{"compound": "HfSnO4", "space_group": "P2/c", "method": "PET-OMat-S (machine-learned potential)", "volume [Å³ per atom]": 14}
{"compound": "monoclinic Ca4PCl5", "space_group": "C2/m, No. 12", "method": "DFT (LDA)", "calculated band gap [eV]": 1.8}
{"compound": "rhombohedral SnGe3S2Se2", "space_group": "R3m, No. 160", "method": "PET-OMAD-S (machine-learned potential)", "lowest optical phonon at the zone centre (negative if imaginary) [cm⁻¹]": 43.99}
{"compound": "Cd5STe4", "space_group": "I-4", "system": "+2.25% shear strain between [001] and [110]", "method": "DFT-PBEsol", "energy relative to the unstrained cell [meV/atom]": 1.047, "shear stress [GPa]": 0.467}
{"compound": "cubic CdCuSi", "space_group": "F-43m, No. 216", "method": "DFT (LDA)", "volume [Å³ per atom]": 17}
{"compound": "trigonal CaMg2S3", "space_group": "P-3m1, No. 164", "method": "DFT-PBEsol", "bulk modulus [GPa]": 72}
{"compound": "trigonal RbMoSeO6", "space_group": "P312, No. 149", "system": "on the lattice of RbMoTeO6", "method": "r2SCAN-L", "remark": "doubtful: a missing or small moment may come from starting with too little spin, or none", "density of states within about 0.2 eV of the Fermi level [states/eV per atom]": 0.191}
{"compound": "orthorhombic ZnPbGeO4", "space_group": "Pmc2_1, No. 26", "method": "DFT-PBEsol", "bulk modulus [GPa]": 68}
{"compound": "NbV2B6", "space_group": "P6/mmm", "method": "DFT-PBEsol", "density of states within about 0.2 eV of the Fermi level [states/eV per atom]": 0.408, "shear modulus (Hill average) [GPa]": 238.4, "Young's modulus (Hill average) [GPa]": 564.6, "elastic constant C11 [GPa]": 670.6, "elastic constant C12 [GPa]": 121.8, "elastic constant C13 [GPa]": 156.6}
{"compound": "tetragonal Hf2GeN4", "space_group": "I-42d, No. 122", "system": "+2.4% uniaxial strain along [001]", "method": "DFT-PBEsol", "static dielectric constant": 30}
{"compound": "hexagonal La2InN", "space_group": "P6_3/mmc, No. 194", "method": "PET-OMat-S (machine-learned potential)", "remark": "without LO-TO splitting", "highest zone-center phonon frequency [cm⁻¹]": 288}
{"compound": "orthorhombic Zr2HgN", "space_group": "Cmcm, No. 63", "method": "PET-OMat-S (machine-learned potential)", "lowest optical phonon at the zone centre (negative if imaginary) [cm⁻¹]": 28.88}
{"compound": "tetragonal InGaB2N4", "space_group": "I-42m, No. 121", "method": "DFT-PBEsol", "calculated band gap [eV]": 1.9}
{"compound": "trigonal Hg3Zn5S5Se3", "space_group": "P3m1, No. 156", "system": "+1.2% biaxial strain in the (0001) plane", "method": "Stillinger-Weber (force field)", "energy relative to the unstrained cell [meV/atom]": 2.386, "mean in-plane stress, positive in tension [GPa]": 1.401}
{"compound": "rhombohedral HgCd4STe4", "space_group": "R3m, No. 160", "system": "+0.8% biaxial strain in the (0001) plane", "method": "hybrid DFT (HSE06)", "volume [Å³ per atom]": 34}
{"compound": "tetragonal CaPtNiSi2", "space_group": "I-4m2, No. 119", "method": "DFT (r2SCAN)", "density [g/cm³]": 7.130, "mean distance to the nearest neighbour [Å]": 2.530, "lattice constant a [Å]": 4.068, "lattice constant c [Å]": 9.850, "mean distance from the Ni site to its 4 nearest neighbours [Å]": 2.380}